Computed values

We ran r²SCAN+rVV10//rev-vdW-DF2 on the surface species AlH2(pentane-2,4-dionato) on aluminum/rhodium-terminated RhAl(110) (acac: acetylacetonate) (remark: the same calculation in rev-vdW-DF2 missed its lab check) and found that its adsorption energy (negative if bound) is -3.70 eV and its formation energy (against Al(s), CH4(g), H2O(g) and H2(g)) is 1.22 eV. We ran RPA@PBEsol//r²SCAN+rVV10 on AlMe3 adsorbed on amorphous SiO2 with 2.1 OSiMe3 and 2.1 OH per nm² (coverage 0.69 per nm², intact) (remark: not checked against measurements; distant slab atoms move, so it may depend on the cell's size; one small patch, and a learned potential made the glass; counts from the monomer, though the vapour can be largely dimers; the surface is metastable, as it has a lower form) and found that its adsorption energy (negative if bound) is -0.89 eV. When CH3F adsorbed on (10-11)-oriented ε-TaN terminated by nitrogen atoms is calculated with r²SCAN+rVV10//rev-vdW-DF2 (remark: the same calculation in rev-vdW-DF2 missed its lab check), the adsorption energy (negative if bound) is -1.00 eV and the formation energy (against CH4(g), HF(g) and H2(g)) is 0.20 eV. When HfF4 adsorbed on hydroxylated monoclinic ZrO2(-111) with 4.5 × 10¹⁴ bridging OH per cm² (molecular adsorption, coverage 0.75 nm⁻²) is calculated with HSE06-D3//r²SCAN+rVV10 (remark: not checked against measurements; a bond of the surface opens), the adsorption energy (negative if bound) is -3.87 eV. When Si-terminated TiSi(210) (lattice constants b < c < a) with adsorbed TiBr3 is calculated with RPBE//rev-vdW-DF2 (remark: the same calculation in rev-vdW-DF2 missed its lab check), the adsorption energy (negative if bound) is -1.87 eV and the formation energy (against Ti(s), HBr(g) and H2(g)) is -4.77 eV. When SiH4 on Cl/Mo(110) at an Cl precoverage of 8.9 atoms/nm² (slab cell with a surface area of 1.12 nm²) is calculated with r²SCAN+rVV10//rev-vdW-DF2 (remark: the same calculation in rev-vdW-DF2 missed its lab check on clean surfaces; an adsorbed state may be short-lived; it may split as it lands), the adsorption energy (negative if bound) is -0.19 eV. When HfCl4 adsorbed on bare W(110) (coverage 0.88 per nm², intact) is calculated with RPA@PBEsol//r²SCAN+rVV10 (remark: not checked against measurements; the RPA's k-mesh may be too coarse), the adsorption energy (negative if bound) is -2.70 eV. When dicobalt hexacarbonyl tert-butylacetylene adsorbed on TiN(111), with a full layer of O in the places of the next N (molecular adsorption, coverage 0.68 nm⁻²) is calculated with vdW-DF2 (remark: not checked against measurements; an idealized termination), the adsorption energy (negative if bound) is -0.77 eV. We ran HSE06-D3//r²SCAN+rVV10 on NH2 on clean Cu2O(111) (molecular adsorption, coverage 0.81 nm⁻²) (remark: not checked against measurements; distant slab atoms move, so it may depend on the cell's size; the surface is metastable, as it has a lower form) and found that its adsorption energy (negative if bound) is -2.78 eV. When HCl adsorbed on hydroxylated anatase TiO2(001), with 4.7 terminal OH per nm² (coverage 0.78 per nm², intact) is calculated with RPA@PBEsol//r²SCAN+rVV10 (remark: not checked against measurements; the real surface's reconstruction is left out), the adsorption energy (negative if bound) is -0.30 eV. We ran rev-vdW-DF2//r²SCAN+rVV10 on Mo(NtBu)2(NMe2)2 adsorbed on amorphous Si3N4 with 4.3 NH2 and 4.3 NH per nm² (molecular adsorption, coverage 0.43 nm⁻²) (remark: not checked against measurements; partly dissociated, with a bond stretched by over 18%; one small patch, and a learned potential made the glass; the surface is metastable, as it has a lower form; a bond of the surface opens) and found that its adsorption energy (negative if bound) is -1.17 eV. When Zr(NEtMe)4 adsorbed on bare Ge(100), with buckled dimers (p(2×2)) (molecular adsorption, coverage 0.39 nm⁻²) is calculated with HSE06-D3//r²SCAN+rVV10 (remark: the same calculation in r2SCAN+rVV10 missed its lab check), the adsorption energy (negative if bound) is -2.89 eV. When HfCl4 adsorbed on AlN(10-10), with one OH on each top Al and one H on each top N (coverage 1.08 per nm², intact) is calculated with ωB97M-V//r²SCAN+rVV10 (remark: not checked against measurements; the surface is metastable, as it has a lower form), the adsorption energy (negative if bound) is -2.60 eV. When O adatom on clean Ru(10-10) (adsorbate density 1.09 nm^-2) is calculated with RPBE (remark: the same calculation in r2SCAN+rVV10 missed its lab check), the adsorption energy (negative if bound) is -5.32 eV and the adsorption energy (against half a free O2 molecule) is -2.42 eV. We ran rev-vdW-DF2 on Co(EtCp)2 adsorbed on Co(0001) (remark: this method missed its lab check) and found that its adsorption energy (negative if bound) is -1.83 eV and its formation energy (against Co(s), CH4(g) and H2(g)) is 12.71 eV. When Cl adatom on clean Ni(100) (adsorbate density 1.04 nm^-2) is calculated with rev-vdW-DF2 (remark: the same calculation in r2SCAN+rVV10 missed its lab check), the adsorption energy (negative if bound) is -3.94 eV and the adsorption energy (against half a free Cl2 molecule) is -2.52 eV. When Hf(OMe)4 adsorbed on amorphous Si2N2O with 1.7 NH2, 3.4 OH and 3.4 NH per nm² (molecular adsorption, coverage 0.85 nm⁻²) is calculated with rev-vdW-DF2//r²SCAN+rVV10 (remark: not checked against measurements; one small patch, and a learned potential made the glass; counts from the monomer, though the vapour can be largely dimers; the surface is metastable, as it has a lower form), the adsorption energy (negative if bound) is -1.34 eV. When hexafluorobutadiene adsorbed on a free monolayer of MoS2, with one top S in 16 missing (molecular adsorption, coverage 0.72 nm⁻²) is calculated with r²SCAN+rVV10 (remark: not checked against measurements), the adsorption energy (negative if bound) is -0.48 eV. We ran rev-vdW-DF2 on SiHCl3 adsorbed on a bare CoSi2(111) slab with a Si-Co-Si surface trilayer (molecular adsorption, coverage 0.91 nm⁻²) (remark: not checked against measurements; at best metastable, as a reacted form is lower in r2SCAN+rVV10) and found that its adsorption energy (negative if bound) is -0.37 eV. When EtCOOH adsorbed on Si(100)-(2×1), with one H on each dimer atom (molecular adsorption, coverage 0.85 nm⁻²) is calculated with ωB97M-V//r²SCAN+rVV10 (remark: not checked against measurements; at best metastable, as a reacted form is lower in r2SCAN+rVV10), the adsorption energy (negative if bound) is -0.44 eV. When GaEt3 adsorbed on Ir(111), with a quarter layer of O in fcc hollows (2×2) (molecular adsorption, coverage 0.98 nm⁻²) is calculated with vdW-DF2 (remark: not checked against measurements; at best metastable, as a reacted form is lower in r2SCAN+rVV10), the adsorption energy (negative if bound) is -1.11 eV. When dicobalt hexacarbonyl tert-butylacetylene adsorbed on 4H-SiC(0001), with one OH on each top Si atom (coverage 0.56 per nm², intact) is calculated with ωB97M-V//r²SCAN+rVV10 (remark: not checked against measurements; an idealized termination), the adsorption energy (negative if bound) is -0.91 eV. When the CO adsorption complex on clean Al(111) (molecular adsorption, coverage 0.91 nm⁻²) is calculated with vdW-DF2 (remark: the same calculation in r2SCAN+rVV10 missed its lab check), the adsorption energy (negative if bound) is -0.23 eV. When AlMe2Cl adsorbed on hydroxylated β-Ga2O3(010), with 5.8 terminal OH and 5.8 bridging OH per nm² (coverage 0.73 per nm², intact) is calculated with r²SCAN+rVV10 (remark: not checked against measurements; counts from the monomer, though the vapour can be largely dimers), the adsorption energy (negative if bound) is -2.04 eV. When adsorbed WOF4 on Si-terminated tetragonal WSi2(112) is calculated with r²SCAN+rVV10//rev-vdW-DF2 (remark: the same calculation in rev-vdW-DF2 missed its lab check), the adsorption energy (negative if bound) is -0.63 eV and the formation energy (against W(s), HF(g), H2O(g) and H2(g)) is -2.71 eV. When C2H2 surface species on a TaSi2(10-12) slab with silicon termination is calculated with RPBE//rev-vdW-DF2 (remark: the same calculation in rev-vdW-DF2 missed its lab check), the adsorption energy (negative if bound) is -1.98 eV and the formation energy (against CH4(g) and H2(g)) is 2.56 eV. When EtSH adsorbed on a free sheet of graphene (coverage 0.77 per nm², intact) is calculated with rev-vdW-DF2//r²SCAN+rVV10 (remark: not checked against measurements), the adsorption energy (negative if bound) is -0.31 eV. When BH2OCH(CH2N(CH3)2)(CH3)(ads) on Cu(111) is calculated with RPBE//rev-vdW-DF2 (remark: the same calculation in rev-vdW-DF2 missed its lab check), the adsorption energy (negative if bound) is 0.95 eV and the formation energy (against BH3(g), H2O(g), CH4(g), NH3(g) and H2(g)) is 5.06 eV. We ran RPBE//rev-vdW-DF2 on NHNH adsorbed on the Pt(111) surface (remark: the same calculation in rev-vdW-DF2 missed its lab check) and found that its adsorption energy (negative if bound) is -0.63 eV and its formation energy (against NH3(g) and H2(g)) is 2.62 eV. When N2 on hydroxylated h-La2O3(0001) (10.0 OH/nm²) (molecular adsorption, coverage 0.83 nm⁻²) is calculated with HSE06-D3//r²SCAN+rVV10 (remark: not checked against measurements; one of several forms of this termination; the surface is metastable, as it has a lower form), the adsorption energy (negative if bound) is -0.21 eV. We ran r²SCAN+rVV10//rev-vdW-DF2 on adsorbed SiHBr3 on Si-terminated tetragonal MoSi2(112) (remark: the same calculation in rev-vdW-DF2 missed its lab check) and found that its adsorption energy (negative if bound) is -0.53 eV and its formation energy (against HBr(g), SiH4(g) and H2(g)) is -2.93 eV. We ran vdW-DF2 on GaEt3 adsorbed on bare NiAl(110) (molecular adsorption, coverage 1.08 nm⁻²) (remark: the same calculation in r2SCAN+rVV10 missed its lab check; at best metastable, as a reacted form is lower in r2SCAN+rVV10) and found that its adsorption energy (negative if bound) is -0.59 eV.